First-principles data

Within r²SCAN+rVV10, the reaction Cl* + H* → HCl(g) (recombinative desorption; both atoms leave one Ge atom) with both atoms from the first of two neighbouring top atoms that aren't dimerised (GeH-Cl and GeH-H) on otherwise H-passivated Si(001)-2×1 surface with Ge as the topmost atomic layer (2.36 nm² surface cell) is found to have a zero-point vibrational energy correction to the barrier height of -0.11 eV and a ZPE contribution to the reaction energy, taken to the separated products of -0.06 eV.
Within DD-RSH-CAM, Si on Dy's site in cubic Dy2O3 (on the 24d site with 6 O neighbours at a mean 2.28 Å) (remark: this method missed its lab check on levels) is found to have an E_ZPL (hole capture, initial charge 0) of 5.77 eV, a structural relaxation energy after a defect of charge 0 captures a hole of 0.98 eV, an average phonon energy for hole capture in charge state 0 of 54 meV, a lower bound on the HR factor for hole capture at charge 0 of 18.2, a classical activation barrier to radiationless hole capture at a centre of charge 0 of 5.89 eV and a PL peak position for radiative hole capture by the 0 charge state of 4.80 eV.